- α-Al2O3 (R-3c, rhombohedral), defect pair of aluminum-site hafnium and aluminum-site zirconium, charge +1, spin 1/2, about C3 symmetry, nucleus: O with 3 Al at 1.85 to 2.01 Å and 1 Hf at 2.00 Å, 4.04 Å from the atom with the most spin, mean of 3 alike: DD-PBE0 on HSE06 geometries (remark: the sign means little, as η is near 1) ¹⁷O nuclear quadrupole coupling e²Qq/h 2.30 MHz
- WCl5 adsorbed on bare C54-TiSi2(001), coverage 0.64 per nm², intact: r²SCAN+rVV10 (remark: not checked against measurements; the thin slab distorts; the surface is metastable, as it has a lower form; at best metastable, as a reacted form is lower in r2SCAN+rVV10) E_ads (negative for stable adsorption) -6.76 eV
- HCHO on C2H5-precovered Ru(0001) (5.9 C2H5/nm²), 1.02 nm² cell: RPBE//rev-vdW-DF2 (remark: the same calculation in rev-vdW-DF2 missed its lab check on clean surfaces) adsorption energy (negative values indicate binding) 0.14 eV, ΔE_ads relative to the clean surface (positive = weaker adsorption) 0.72 eV
- SnF4(001), reaction Sn(tfac)3* + F* → Sn vacancy + SnF(tfac)3(g) (tfac = trifluoroacetylacetonate) at a top Sn atom (originally bonded to 6 F), 1.65 nm² cell: RPBE//r²SCAN+rVV10 (remark: not checked against measurements; a state may be metastable; crowded by its periodic images) desorption energy (E_des) of the etch product -0.39 eV
- gaseous MoCl4Br, name: bromotetrachloromolybdenum: ωB97M-V//ωB97X-D3(BJ) (remark: not checked against measurements) adiabatic electron affinity (EA_a) 4.42 eV, VDE of the anion 4.56 eV
- reactant complex of the gas-phase oxidative addition MoHCp(CO)2 + CH3CH2I → MoH(C2H5)CpI(CO)2, singlet: r²SCAN-D4//ωB97X-D3(BJ) (remark: not checked against measurements) ΔH_298 with respect to the isolated reactants -106.4 kJ mol⁻¹
- SiH4 adsorbed on Ru/Si-terminated CsCl-type RuSi(110) precovered with 14.4 F per nm², 0.97 nm² cell: optB88-vdW//rev-vdW-DF2 (remark: the same calculation in rev-vdW-DF2 missed its lab check on clean surfaces; the surface itself rearranges; an adsorbed state may be short-lived; only a state on top of the layer, and a chemisorbed one may have been missed; it may split as it lands; the layer has a lower arrangement that the search missed; may include a further rebuilding of the surface; the layer is metastable) adsorption energy (negative values indicate binding) -0.24 eV
- a-In–Ga–Zn–O with cation ratio In:Ga:Zn = 2:1:2, Ga atom (bonded to 4 O and 1 H; to 4 O without the defect; 1.77 Å from the defect) at interstitial H (charge -1; as H on metal; nearest metals Zn at 1.6 Å, Ga at 1.8 Å, In at 2.8 Å, In at 3.1 Å and In at 3.3 Å): LAK on r²SCAN geometries (remark: such values missed their lab check; a learned potential made the glass; usually not the lowest form at this charge) gallium-71 quadrupolar coupling C_Q 13.5 MHz